{"compound": "Cd3ZnTe4", "space_group": "P-43m", "method": "derived from G0W0 from HSE06", "band gap increase from HSE06 to G0W0 [eV]": 0.38}
{"compound": "K2ZnO(O2)", "space_group": "Cmc21", "method": "derived from G0W0 from HSE06", "band gap increase from HSE06 to G0W0 [eV]": 1.65}
{"compound": "Na6Cd2O2(O2)3", "space_group": "P3m1", "method": "derived from G0W0 from HSE06", "band gap increase from HSE06 to G0W0 [eV]": 1.04}
{"compound": "AgMg2Ga2NOF12", "space_group": "Cm", "method": "derived from G0W0 from HSE06", "band gap increase from HSE06 to G0W0 [eV]": 3.30}